## orthorhombic TaVTiC3 (Imm2, No. 44)
PBEsol results
vL (polycrystal): 8.244 km s⁻¹
transverse elastic wave velocity in the polycrystal: 4.975 km s⁻¹
θD from the mean sound velocity: 762.5 K

## MnIr2 (Cmmm)
MACE-MPA-0 (machine-learned potential) results
volume: 14.0 Å3/atom

## tetragonal zircon bismuth vanadate (I41/amd, No. 141), uniaxially strained by +4.5% along [001], zero transverse strain
WC results
computed direct band gap: 2.554 eV

## V2AlC (R-3m)
PET-OMat-S (machine-learned potential) results
Voigt–Reuss–Hill shear modulus: 76.78 GPa
Hill-averaged Young's modulus: 197.2 GPa
C11: 296.7 GPa
C12: 77.91 GPa
C13: 78.45 GPa
C33: 308.8 GPa
experimental value: V2AlC (P63/mmc): shear modulus 116 GPa, Young's modulus 277 GPa (polycrystal, sound velocity)

## Ti3Zn (I4/mmm)
BEEF-vdW results
remark: without LO-TO splitting
top zone-centre optical mode: 270 cm⁻¹

## InGa3As2Bi2 (Amm2)
HSE06 results
computed Eg: 0.00 eV

## orthorhombic Ga3AgSc2 (Pmm2, No. 25), external pressure of 4 GPa
r2SCAN results
cell length a: 3.161 Å
lattice parameter b: 4.365 Å
cell length c: 7.511 Å
theoretical density: 6.521 g/cm3
avg. NN distance rNN: 2.634 Å
volumetric change: -4.009 %

## rhombohedral ScCsSSe (R3m, No. 160)
PET-OMAD-S (machine-learned potential) results
remark: without LO-TO splitting
top zone-centre optical mode: 302 cm⁻¹

## Mg2InGa3O8 (R-3m)
PET-OMAD-S (machine-learned potential) results
remark: without LO-TO splitting
top zone-centre optical mode: 643 cm⁻¹

## tetragonal GaAgGeSe4 (I-4, No. 82)
HSE06 results
ΔEf: -0.47 eV per atom

## tetragonal Ti2SiAsTe2 (P-4m2, No. 115)
r2SCAN results
remark: doubtful: it includes the strain energy of another functional's geometry
ΔEf: -0.71 eV per atom

## hexagonal BiCa (P63/mmc, No. 194), ε_biax = -0.8% in the (0001) plane
r2SCAN results
D(E) averaged from about 0.2 eV below to about 0.2 eV above EF: 0.334 states/eV per atom
average vF: 7.932 10⁵ m/s
average of the two in-plane principal stresses (tension taken as positive): -0.696 GPa

## rhombohedral BAlN2 (R3m, No. 160)
mBJ results
computed direct band gap: 5.235 eV

## tetragonal CuAlCl4 (cuprous aluminum tetrachloride) (I-4, No. 82)
r2SCAN+D3(BJ)+SOC results
ΔEf: -1.42 eV per atom

## tetragonal In2GeTe (I-42d, No. 122), ε_biax = -0.8% in the (001) plane
r2SCAN results
computed Eg: 0.19 eV

## Mg3Zn2O5 (I4/mmm), at 12 GPa
PET-OMat-S (machine-learned potential) results
volume: 9.2 Å3/atom

## HfIn5Pt4 (C2/m)
vdW-DF2 results
remark: doubtful: it includes the strain energy of another functional's geometry
ΔEf: -0.31 eV per atom

## trigonal PdO2 (palladium dioxide) (P-3m1, No. 164)
r2SCAN+D3(BJ) results
volume: 11.2 Å3/atom

## rhombohedral La4Ba3O9 (R32, No. 155)
PBEsol results
volume: 19.2 Å3/atom

## trigonal PdRbO6Br (P312, No. 149), at the lattice parameters of CsPdO6Br
GW (G0W0@HSE06) results
computed direct band gap: 4.112 eV

## monoclinic Ba4SiGeS4Se4 (Pm, No. 6)
r2SCAN+rVV10 results
ΔEf: -1.79 eV per atom

## trigonal Hg2SeTe (P3m1, No. 156)
PET-OMAD-S (machine-learned potential) results
volume: 31.7 Å3/atom

## Cu2InAlSSe3 (P1)
MACE-MPA-0+D3(BJ) (machine-learned potential) results
lowest ω_opt(Γ) (< 0 if imaginary): 57.47 cm⁻¹

## monoclinic TiZrSe4 (P2/m, No. 10)
r2SCAN+rVV10 results
ΔEf: -1.42 eV per atom

## monoclinic HfMgSiO5 (Cc, No. 9)
HSE06 results
computed Eg: 6.17 eV

## rhombohedral FeVF6 (R-3, No. 148), ε_biax = -1% in the (0001) plane
HSE06 results
volume: 13.2 Å3/atom

## Tl2ThSnS4 (P2/m)
PBEsol results
remark: without LO-TO splitting
top zone-centre optical mode: 283 cm⁻¹

## monoclinic Cd3SbCl3 (Pm, No. 6)
r2SCAN results
volume: 33.8 Å3/atom

## MgLaNi2Zn2 (P-3m1)
PBEsol results
remark: without LO-TO splitting
top zone-centre optical mode: 274 cm⁻¹

## GaAlSb2S6 (R3m)
PET-OMAD-S+D3(BJ) (machine-learned potential) results
ΔEf: -0.64 eV per atom

## tetragonal Pt2Ti3Si (P4/mmm, No. 123)
r2SCAN results
theoretical density: 10.43 g/cm3
avg. NN distance rNN: 2.719 Å
cell length a: 2.795 Å
cell length c: 11.45 Å
average Si-site bond length (12 nearest neighbors): 2.724 Å

## orthorhombic AlCoNi (Cmcm, No. 63)
r2SCAN results
D(E) averaged from about 0.2 eV below to about 0.2 eV above EF: 0.477 states/eV per atom
degree of spin polarisation around EF: -33.36 %
Voigt–Reuss–Hill shear modulus: 84.90 GPa
Hill-averaged Young's modulus: 220.2 GPa
highest spin moment of any atom: 1.825 Bohr magnetons
Poisson's ratio (Hill): 0.296